Simulation summary

an O-vacancy center plus extra H in the near-interface region of the HfO2/Ge(001) structure (a-HfO2 region, 0.4 Å from interface 1 (top face of Ge(001) facing HfO2)) was studied in r2SCAN (remark: one site in one model; shallow levels aren't counted; the passivant doesn't stay bonded at the defect; includes a wider rearrangement of the stack), where its equilibrium trap charge state with E_F at E_v of Ge equals 3 e and its stable charge q with the Fermi energy at the bottom of the Ge conduction band equals 1 e.